First-principles data

At the DFT (r2SCAN) level, the (2 2 1) face of Ag3Hg intermetallic (Pm-3m, #221) shows a vacuum work function of 4.33 eV.

At the r²SCAN+U+rVV10 level, BCuF5 (C2/m, #12) (remark: the magnetic order is undecided) shows a net magnetic moment μ of 0.14 μB/atom.

According to rev-vdW-DF2, Ba3BiC4F3O12Rb4Se (Pmm2, #25) has a net magnetic moment μ of 0.00 μB/atom.

According to r²SCAN+rVV10, RuAs4 (ruthenium arsenide) (P-1, #2) has a bulk modulus B of 122 GPa.

At the Slack's formula on r²SCAN+U's elastic constants level, Ta2V4O9 (P-3c1) shows a κ_lat at 300 K from Slack's equation of 3.0 W m-1 K-1.

According to r²SCAN+rVV10, NaVMoO6 (sodium vanadium molybdenum oxide) (P1, #1) has a bulk modulus B of 73 GPa.

At the r²SCAN+U level, AlV3O9 (C2/c) shows a net magnetic moment μ of 0.00 μB/atom.

According to DFT (PBEsol), NaAuS (sodium gold sulfide) (Ccc2, #37) has a net magnetic moment μ of 0.00 μB/atom.

According to strained cells' levels (r²SCAN, without spin-orbit coupling), AcAs (actinium arsenide) (Fm-3m, #225) (temperature: 600, bands: hse06, carriers: electrons, doping: 19) has a conduction-band deformation potential of 4.6 eV.

According to hybrid DFT (HSE06), N3O10RbTi (P2_1, #4) has a calculated min. direct gap of 4.17 eV and a bandgap calculated with spin–orbit coupling (SOC) of 4.17 eV.

At the Boltzmann equation in PET-OMat, on a structure that the potential relaxed and DFT didn't level, Rb2Mn3Te4 (rubidium manganese telluride) (Ibam, #72) (temperature: 300) (remark: without scattering by spins) shows a lattice thermal conductivity along the b axis at 300 K from the Boltzmann transport equation with a machine-learning potential of 0.59 W m-1 K-1 and a lattice thermal conductivity along the c axis at 300 K (BTE, MLIP) of 0.27 W m-1 K-1.

According to DFT (r2SCAN), CsIr3Te8 (cesium iridium telluride) (P-1, #2) has a ΔH_f of -0.43 eV per atom.

At the r²SCAN+U level, Cu2NiO2 (copper nickel oxide) (C2/c, #15) shows a modulus of rigidity of 23 GPa and a Young modulus of 64 GPa.

At the DFT (r2SCAN) level, κ-Ga2O3 (Pna21) shows a static k value of 17.1. When Ga2O3 (C2/m) is measured, the static permittivity is 9.8.

At the DFT (r2SCAN) level, Cr2FO3 (Pmn2_1, #31) shows a bulk modulus B of 208 GPa.

According to r²SCAN+U, BiMnTiO5 (bismuth manganese titanium oxide) (Pbam, #55) has a calculated min. direct gap of 2.15 eV and a bandgap calculated with spin–orbit coupling (SOC) of 2.00 eV.